Hf3Zn2 (P4/mmm), (101) face, 12.7 Å film; GGA-PBEsol; γ_surf 2.06 J/m²
Ta3TiVC5 (I4mm), (110) face, 4.4 Å film; PET-OMAD-S (machine-learned potential); γ_surf 1.80 J/m²
LaCN2F (P2_1/m), (110) face, 9.4 Å film; r²SCAN; γ_surf 0.58 J/m²
Mg2YCu2Ge2 (R-3m), (11-20) face, 6.3 Å film; DFT-LDA (remark: doubtful: it includes the strain energy of another functional's geometry); γ_surf 1.31 J/m²
Cu2HgGeS3Te (Cm), (010) face, 4.0 Å film; r2SCAN+SOC (remark: doubtful: it includes the strain energy of another functional's geometry); γ_surf 0.42 J/m²
Ag3SeF2 (Immm), (010) surface, 7.7 Å film; GGA-PBEsol; γ_surf 0.36 J/m²
Cs2IrOCl5 (Cmcm), (001) face, 17.3 Å film; GGA-PBEsol; γ_surf 0.08 J/m²
HfCuGe2 (P4/nmm), (101) face, 3.5 Å film; rev-vdW-DF2 (remark: doubtful: it includes the strain energy of another functional's geometry); γ_surf 1.59 J/m²
Pb3CdS4 (Imm2), (100) face, 6.1 Å film; HSE12+SOC (remark: doubtful: it includes the strain energy of another functional's geometry); γ_surf 0.50 J/m²
Nb4Mo (I4/m), (101) face, 8.8 Å film; HISS (remark: doubtful: it includes the strain energy of another functional's geometry); γ_surf 2.93 J/m²
WCrFeAl (F-43m), (110) face, 8.3 Å film; PET-OMat-S (machine-learned potential); γ_surf 2.32 J/m²
Sr2Pt2Al3 (C2/m), (100) surface, 4.9 Å film; GGA-PBEsol; γ_surf 0.99 J/m²
PbClI (P4/nmm), (100) face, 7.1 Å film; PET-MAD-S 1.6 (machine-learned potential); γ_surf 0.15 J/m²
SrPd2GaSn (P4/nmm), (100) face, 9.2 Å film; r²SCAN; γ_surf 0.89 J/m²
Ca3Ag2Zn (P4/mmm), (110) face, 10.2 Å film; r2SCAN+SOC; γ_surf 0.67 J/m²
Cd3ZnS4 (R3m), (11-20) surface, 4.0 Å film; BEEF-vdW (remark: doubtful: it includes the strain energy of another functional's geometry); γ_surf 0.33 J/m²